Simulation summary

O3 adsorbed on Ru(10-15) precovered with 2.2 tmm per nm², 1.35 nm² cell, tmm: trimethylenemethane
functional: rev-vdW-DF2
remark: an adsorbed state may be short-lived; it may split as it lands; the layer has a lower arrangement that the search missed; the search may have missed a lower arrangement of the layer
q_Bader(ads): -0.92 e
adsorption-induced work function change: 0.36 eV
highest unscaled harmonic adsorbate frequency ω_max: 764 1/cm